DFT results

Task: estimate the r²SCAN on HSE06 geometries result for Si_B-V_N in c-BN (charge 0, spin 1, about C3v symmetry, nucleus: B with 4 N at 1.56 to 1.58 Å, 4.66 Å from the atom with the most spin, mean of 3 alike).
Answer: ¹¹B quadrupolar coupling constant CQ 0.15 MHz and local spin population from Voronoi analysis 0.005 electrons